First-principles data

According to PBEsol0, spinel MgGa2O4 has a computed widest band gap in the vicinity of the Fermi level of 5.716 eV and a computed E_LUMO − E_HOMO of 5.716 eV.